DFT results

| Compound | Space group | Theory | Result |
|---|---|---|---|
| delafossite AgAlO2 | R-3m, No. 166 | r2SCAN+rVV10 | mass density 6.35 g cm⁻³; energy relative to competing phases -60 meV per atom; atomization energy per atom 5.38 eV per atom |
| NaBS2 | R-3c, No. 167 | r²SCAN | mass density 1.99 g cm⁻³; atomization energy per atom 4.20 eV per atom |
| VON | P4/nmm | r2SCAN+D4 | mass density 3.82 g cm⁻³; energy relative to competing phases 288 meV per atom |
| Ca2YPd | Pnma, No. 62 | r²SCAN | mass density 3.76 g cm⁻³; atomization energy per atom 3.48 eV per atom; N(EF) 0.817 per eV per atom |